Simulation summary

When MnPd4Au in C2/m is calculated with DFT (r2SCAN), the DOS at EF with SOC is 0.43 per eV per atom.

When NbW4Mo in C2/m is calculated with DFT (r2SCAN), the shear modulus of elasticity is 135 GPa, the Young's modulus is 350 GPa, the Poisson's coefficient ν is 0.30, the calculated density is 15.8 g/cc, the bulk modulus B is 287 GPa and the universal anisotropy is 0.12.

When InAsO3 in R3m, #160 is calculated with DFT (r2SCAN), the arsenic 4p occupation number per atom is 1.7, the occupied As 4p band centre relative to the VBM is -2.86 eV, the oxygen 2p occupation number per atom is 4.9 and the occupied O 2p band centre relative to the VBM is -2.28 eV.

We ran DFT (r2SCAN) on Y4Ru2Pt in R-3m, #166 and found that its mean atoms-in-molecules (AIM) charge on Y is 1.49 e, its mean atoms-in-molecules (AIM) charge on Ru is -2.10 e and its mean atoms-in-molecules (AIM) charge on Pt is -1.77 e.

We ran DFT (r2SCAN) on KTP-type KSnO(PO4) and found that its VB1–VB2 splitting is 0.00 eV.

When CaIn2Bi5 in I4/mmm, #139 is calculated with r2SCAN+rVV10, the free-carrier plasma frequency is 5.99 eV, the rms Fermi velocity ⟨v_F²⟩^(1/2) is 8.56 ×10⁵ m/s, the bulk resistivity × electron mean free path is 12.5 ×10⁻¹⁶ Ω m², the lowest free-carrier plasma energy is 5.79 eV, the largest principal plasma frequency is 6.39 eV and the ρλ along the most favorable axis is 10.8 ×10⁻¹⁶ Ω m².

We ran DFT (r2SCAN) on Zr6RuIn2 in P-62m, #189 and found that its color coordinate L* is 76, its CIELAB a* is 0.00, its b* (CIELAB color) is 0.00 and its CIELAB chroma C* is 0.00.

We ran DFT (r2SCAN) on SrIr2Sn2 in I4/mmm, #139 and found that its reflectance at a wavelength of 450 nm is 39 %, its reflectance at a wavelength of 550 nm is 41 %, its reflectance at a wavelength of 633 nm is 47 % and its reflectance at a wavelength of 650 nm is 47 %.

We ran DFT (r2SCAN) on Zr4C2S in R-3m, #166 and found that its calculated density is 6.10 g/cc.

When HgCd5Br12 in C2/m, #12 is calculated with r2SCAN+rVV10, the average atomic basin volume of mercury from Bader analysis is 20.7 Å^3, the average atomic basin volume of cadmium from Bader analysis is 16.9 Å^3 and the average atomic basin volume of bromine from Bader analysis is 34.4 Å^3.

We ran DFT (r2SCAN) on Sc3RhGa2 in P4/mmm, #123 and found that its density of states at the Fermi level is 0.45 per eV per atom.

We ran DFT (r2SCAN) on MgCr6P4 in P-6m2, #187 and found that its free-carrier plasma frequency is 1.57 eV, its rms Fermi velocity ⟨v_F²⟩^(1/2) is 1.58 ×10⁵ m/s, its bulk resistivity × electron mean free path is 35.8 ×10⁻¹⁶ Ω m², its lowest free-carrier plasma energy is 1.04 eV, its largest principal plasma frequency is 2.28 eV and its ρλ along the most favorable axis is 19.4 ×10⁻¹⁶ Ω m².